DFT results

With DFT-r2SCAN, we obtain for orthorhombic Al2Cu2IrRu (Fmm2) a volume per atom of 13.5 Å³/atom.

Calculations on tetragonal GaAu4Mg3 (P4/mmm) with DFT-HSE06 yield a softest optical mode frequency at q = 0 (negative if unstable) of 20.63 cm^-1.